First-principles data

PET-OMat-S (machine-learned potential) predicts that Cu6InSb [P-6m2] has an E_f of 0.03 eV per atom. PBEsol gives MgLa₂Zn₃Al₄ [P4̄m2] an E_f of -0.38 eV per atom. r2SCAN gives La4Co3IrGe4 [I-42m] an E_f of -0.66 eV per atom. r2SCAN gives CuZn2GaTe4 [I-42m] an E_f of -0.45 eV per atom. SCAN+rVV10 predicts that Ba2PdO4 [Cmmm] has an E_f of -1.93 eV per atom. LDA gives Ag₁₀PtAu [Fmmm] (remark: doubtful: it includes the strain energy of another functional's geometry) an E_f of 0.02 eV per atom. r2SCAN gives Rb₂AuCuTe₂ [P6̄m2] an E_f of -0.72 eV per atom. HSE06 gives VPt₂Ni₂ [C2/m] an E_f of -0.29 eV per atom. HSE06 predicts that Sn2GeSi9 [P3m1] has an E_f of 0.12 eV per atom. PBEsol+D3 gives Ca4O3F2 [C2/m] an E_f of -3.57 eV per atom. PET-OMAD-S (machine-learned potential) predicts that InPS3 [Immm] has an E_f of -0.26 eV per atom. PBEsol gives Ta₂WTi₃ [Amm2] an E_f of 0.03 eV per atom. r²SCAN+SOC gives Si2GeSn [P3m1] an E_f of 0.12 eV per atom. PBEsol gives BaSrZn2 [P4/mmm] an E_f of -0.14 eV per atom. PBEsol gives GaAl₂B₂Sb₅ [Imm2] an E_f of 0.21 eV per atom. r2SCAN predicts that niobium monotelluride (NbTe) [P6₃/mmc] has an E_f of -0.17 eV per atom. HSE06 predicts that MgGeZn₂S₄ [Pmm2] has an E_f of -0.78 eV per atom. PBEsol predicts that BaAuSn₂Ge [I4mm] has an E_f of -0.56 eV per atom. r²SCAN+D3(BJ)-ATM predicts that Ag₂ZrF₆ [P3̄1m] has an E_f of -2.75 eV per atom. TM gives Mo₂PtNi [Pmmm] an E_f of -0.13 eV per atom. SCAN predicts that yttrium orthovanadate (YVO₄) [I4₁/amd] (remark: doubtful: it includes the strain energy of another functional's geometry) has an E_f of -3.38 eV per atom. r2SCAN predicts that ScIr₃C [Pm3̄m] has an E_f of -0.29 eV per atom. MS2 predicts that TaMoCo₂ [Pmmm] (remark: doubtful: it includes the strain energy of another functional's geometry) has an E_f of -0.03 eV per atom. MS2 predicts that Sc2HfAg [P4/mmm] (remark: doubtful: it includes the strain energy of another functional's geometry) has an E_f of -0.12 eV per atom. AM05 gives TiMoCN [P3̄m1] (remark: doubtful: it includes the strain energy of another functional's geometry) an E_f of -0.87 eV per atom. r2SCAN gives bismuth indate (BiInO₃) [Cm] an E_f of -1.50 eV per atom. r²SCAN+rVV10 gives CaNiOS [Cmc21] an E_f of -1.72 eV per atom. HSE06+D3(BJ) gives Ga₄SeS₅ [Cm] an E_f of -0.81 eV per atom. LDA predicts that TiNiPd₂ [P4/mmm] has an E_f of -0.61 eV per atom. HSE06 gives AgCuZnSnTe₄ [I4̄] (remark: doubtful: it includes the strain energy of another functional's geometry) an E_f of -0.33 eV per atom. PBEsol+D3(BJ) gives SrZn₂As₂ [P3̄m1] (remark: doubtful: it includes the strain energy of another functional's geometry) an E_f of -0.63 eV per atom. AM05 predicts that Ti2PdPtZn2In2 [P-4m2] has an E_f of -0.40 eV per atom.